[PBEsol] B2 IrAl in Pm-3m, neutral H interstitial, 32-atom cell (remark: doubtful): density of electronic states g(E) within roughly 0.4 eV on either side of the Fermi level = 0.306 states/eV per atom
[LDA] N5Ti4Zr in I4/m: density of electronic states g(E) within roughly 0.4 eV on either side of the Fermi level = 0.416 states/eV per atom
[PW91] C2MoSi in P3m1, Nb substitutional on Mo (NbMo) (site 1 of 2), 1 in 8: density of electronic states g(E) within roughly 0.4 eV on either side of the Fermi level = 0.381 states/eV per atom
[r2SCAN] O4RuTi in P-421m, neutral vacant O site (VO) (next to 2 Ru and 1 Ti), 24-atom cell: density of electronic states g(E) within roughly 0.4 eV on either side of the Fermi level = 0.444 states/eV per atom
[PBEsol] TiWCP in R3m, O substituting for P, 1 in 7: density of electronic states g(E) within roughly 0.4 eV on either side of the Fermi level = 0.459 states/eV per atom
[LDA] Co2NiSi6 in C2/m: density of electronic states g(E) within roughly 0.4 eV on either side of the Fermi level = 0.257 states/eV per atom
[optB88-vdW] HfTa2Nb3N6 in Pm, Zr substituting for Nb (site 1 of 3), 1 in 6: density of electronic states g(E) within roughly 0.4 eV on either side of the Fermi level = 0.298 states/eV per atom
[PBE] Mn2NiPt in Cmmm: density of electronic states g(E) within roughly 0.4 eV on either side of the Fermi level = 0.643 states/eV per atom, spin polarisation in the vicinity of the Fermi level = -20.31 %, maximum local spin moment = 3.584 Bohr magnetons